Simulation summary

vdW-DF-cx predicts that the (0 0 1) facet of orthorhombic LiO₂ (Pbca) (11.0 Å thick layer) has an electron affinity of 4.62 eV.